Computed values

When BaNb2O6 in Pbcn is calculated with r²SCAN+rVV10, the ΔHf is -3.1 eV atom⁻¹.

When wurtzite ZnO in P63mc is calculated with r²SCAN with independent particles and HSE06's gap, the high-frequency dielectric constant ε∞ in the independent-particle approximation is 3.77, the variation of the optical absorption onset with polarisation is 0.09 eV, the photovoltaic efficiency limit for an absorber thickness of 500 nm is 11.5 % and the linear absorption coefficient at a wavelength of 589 nm is 0.00 per μm. Experimentally, it has an electronic permittivity of 3.75 (wurtzite).

When barium monoferrite (BaFe2S4) is calculated with DFT (r2SCAN), the maximum on-site magnetic moment is 3.16 μB and the saturation magnetization is 0.00 T.

When LiTl3F4 in Cmm2 is calculated with r²SCAN+rVV10, the ΔHf is -2.1 eV atom⁻¹.